Simulation summary

- gaseous Mg(tBu)2, name: bis(tert-butyl)magnesium: binary-encounter-Bethe (BEB) theory on Hartree-Fock orbitals with an ωB97M-V threshold (remark: this method missed its lab check) peak value of the total electron ionisation cross-section Q_ion 25.2 Å²
- thermal ALD of W on W(110) using WCl5 and Zn(C2H5)2, doses: 10 Pa for 2 s then 100 Pa for 10 s, with 5 s purges: a mean-field microkinetic model on optB88-vdW//rev-vdW-DF2 (worse than guessing on published processes) (remark: this model missed its lab check; no growth of W, with solid C favoured; that may be false, as this functional puts deposition too far uphill) net growth per cycle (GPC) of W at 100 °C 0.00 atoms/nm², net growth per cycle (GPC) of W at 200 °C 0.00 atoms/nm², net growth per cycle (GPC) of W at 300 °C 0.00 atoms/nm², net growth per cycle (GPC) of W at 400 °C 0.00 atoms/nm²
- 4H-silicon carbide (P6_3mc, hexagonal), Ti dopant on a Si site complexed with a S dopant on a C site, 4H polytype, charge 0, spin 1, on the quasi-cubic site of C and the quasi-cubic site of Si, about C3v symmetry, nucleus: C with 4 Si at 1.86 to 1.89 Å, 5.31 Å from the atom with the most spin, mean of 3 alike: HSE06 isotropic HFCC for ¹³C 3.75 MHz, ¹³C anisotropic hyperfine parameter b (A∥ = a + 2b) 0.39 MHz, N↑ − N↓ in the atom's Voronoi cell 0.008 electrons, s contribution to the site's PAW-sphere spin magnetisation 0.001 electrons, site-projected net spin of p character (PAW sphere) 0.003 electrons
- amorphous Ga-Zn oxide (Ga:Zn = 1:2), O atom (bonded to 1 Ga and 2 Zn; 2.88 Å from the defect) at interstitial H (charge -1; as H on metal; nearest metals Zn at 1.6 Å, Zn at 1.7 Å, Ga at 2.5 Å, Zn at 2.9 Å and Zn at 2.9 Å): r²SCAN (remark: not checked against measurements; a learned potential made the glass; usually not the lowest form at this charge; includes a lasting rearrangement of the glass; without the cell's charged background, about 0.2 eV higher per unit of positive charge; with the core hole its sign may differ) initial-state chemical shift of the O 1s binding energy from its mean in the defect-free film -0.49 eV, initial-state O 1s core-level binding energy shift relative to the same atom in the defect-free structure 0.01 eV
- a 2-atom Ti cluster on bare Ge(100), with buckled dimers (p(2×2)), lowest form found, including any reaction with the surface: PBEsol (remark: the same calculation in r2SCAN+rVV10 missed its lab check; an atom lies within the surface; includes the cost of raising sunken adatoms to the surface; it reacts with the surface, and a lower structure may well be missing) −E_form per atom of the adsorbed cluster, relative to isolated adatoms (positive = stable) -0.40 eV
- Co (cobalt) (P6_3/mmc, hexagonal), (01-12) cleavage, fracture between adjacent planes of atoms initially 0.97 Å apart: PBEsol traction at a rigid opening displacement of 0.15 Å 20.6 GPa, traction at a rigid opening displacement of 0.3 Å 31.5 GPa, traction at a rigid opening displacement of 0.45 Å 36.6 GPa, traction at a rigid opening displacement of 0.6 Å 37.7 GPa, traction at a rigid opening displacement of 0.8 Å 35.8 GPa, traction at a rigid opening displacement of 1.05 Å 31.0 GPa
- Li at an Ta site in a-Ta40W35Si25, averaged over the different sites: r²SCAN (remark: not checked against measurements; a learned potential made the glass; only 2 sites gave a value; sites were chosen for an easy hop of the host's atom) E_bind to an adjacent Ta vacancy (> 0 for attraction) 0.23 eV, vacancy exchange barrier with a neighboring Ta vacancy 0.17 eV, activation energy offset from tantalum self-diffusion by vacancy hopping (migration energy difference minus vacancy binding energy) -1.00 eV
- amorphous mixed oxide of indium, gallium and zinc in the atomic proportions 4:2:3, O atom (bonded to 2 In and 2 Zn; 3.92 Å from the defect) at interstitial H (charge -1; as H on metal; nearest metals Zn at 1.6 Å, In at 2.0 Å, Zn at 2.7 Å, Zn at 2.8 Å and Zn at 3.1 Å): r²SCAN (remark: not checked against measurements; a learned potential made the glass; usually not the lowest form at this charge; includes a lasting rearrangement of the glass; without the cell's charged background, about 0.2 eV higher per unit of positive charge; with the core hole its sign may differ) initial-state chemical shift of the O 1s binding energy from its mean in the defect-free film 0.22 eV, initial-state O 1s core-level binding energy shift relative to the same atom in the defect-free structure -0.11 eV
- TiN(111), with a full layer of NH in the places of the next N, S atom (in CH3O3S, which has no bond to the surface; bonded to 3 O and C) of reacted MeSO3H (split into CH3O3S (with no bond to the surface) and H (on N)), coverage 1.08 per nm²: r2SCAN on r2SCAN+rVV10 geometries (remark: an idealized termination; other products may be lower) ground-state Bader charge of S 3.24 e
- the gas-phase protolysis Sn(CH3)2(NH2)2 + NH3 → Sn(CH3)(NH2)3 + CH4: PBE0-D3(BJ)//ωB97X-D3(BJ) (remark: the same calculation in ωB97M-V missed its lab check on activation energies) enthalpy of the singlet transition state relative to the separated reactants at 298 K 144.9 kJ mol⁻¹
- H interstitial near the Si(111) interface with Si3N4, on the a-Si3N4 side, 0.8 Å from interface 2, bonds: 1 N at charge +1, 1 Si at charge -1: HSE06 (remark: one site in one model; the H stays a proton, with its electrons on the stack's own atoms; this method missed its lab check) defect level (+1/0) above E_V of silicon 0.57 eV, (+1/0) charge transition level below the CBM of Si 0.55 eV, thermodynamic transition level ε(+1/0) relative to the valence band maximum of amorphous Si3N4 1.89 eV, trap depth below the conduction band of amorphous Si3N4, +1/0 transition 2.56 eV, defect level (0/-1) above E_V of silicon 0.85 eV, (0/-1) charge transition level below the CBM of Si 0.28 eV
- dissociation of adsorbed SiH2I2 into SiH2I* and I* on the Co/Si-terminated (100) surface of CoSi at an I precoverage of 5.1 nm⁻², slab area 1.17 × 10⁻¹⁴ cm² per cell: harmonic transition-state theory on rev-vdW-DF2 (remark: this method missed its lab check on clean surfaces' barriers; it may split as it lands; the layer rearranges into a higher form than its reference, and a lower one may exist; the search may have missed a lower arrangement of the layer; only an estimate, as no saddle converged) base-10 logarithm of the forward reaction rate constant in s⁻¹ at 200 °C -0.8, base-10 logarithm of the forward reaction rate constant in s⁻¹ at 300 °C 1.4, base-10 logarithm of the forward reaction rate constant in s⁻¹ at 400 °C 2.9
- the aqueous reaction H2O + ZrF3(OSi(OH)3) → Si(OH)4 + ZrF3(OH), undissociated molecules at 1 mol/L in pure water, no explicit solvent: LC-ωPBE-D3(BJ)/SMD//B3LYP-D4 (remark: checked against only a few measurements) ΔG at 25 °C 4.9 kJ mol⁻¹
- RhSi (rhodium silicide) (Pnma, orthorhombic), freestanding 0.46 nm (010) film, 3-layer slab: RPBE on rescaled r2SCAN geometries (remark: functionals differ widely on its moments) maximum atomic magnetic moment 0.13 Bohr magnetons, minimum local magnetic moment (negative if antiparallel to the largest) 0.00 Bohr magnetons, signed sum of atomic magnetic moments in the 12-atom cell 0.54 Bohr magnetons
- alpha-quartz germania (P3_121, trigonal), O vacancy complexed with a Ge vacancy, charge +1, spin 1/2, about C1 symmetry, nucleus: Ge with 4 O at 1.70 to 1.92 Å, part of the defect, 4.25 Å from the atom with the most spin: PBEsol on HSE06 geometries C_Q(⁷³Ge) -60.6 MHz, N↑ − N↓ in the atom's Voronoi cell 0.000 electrons
- cleavage of the Ti–O bond of Ti(OH)3–OSi(OH)3, a molecular model of titanium silicate, by HF together with H3O⁺ in water, pathway with the new ligand coordinating to the metal first, 3 additional explicit waters, preformed etchant complex at 1 mol/L: ωB97M-V/SMD//B3LYP-D4 (remark: this method missed its lab check; includes the metal's uptake of water; the metal may hold too few waters; forms with a further bridge, which can be much lower, were left out) E_el(reactant complex) − E_el(separated reactants) -117.5 kJ mol⁻¹, electronic energy of the first intermediate (bond intact, new non-water ligand on the metal) relative to the separated reactants -158.8 kJ mol⁻¹, electronic energy of the second intermediate (bond intact, new non-water ligand on the metal) relative to separated reactants -136.7 kJ mol⁻¹, ΔE_el of the Ti–O bond-breaking transition state TS3 vs. separated reactants -118.3 kJ mol⁻¹, E_el(product complex) − E_el(separated reactants) -130.5 kJ mol⁻¹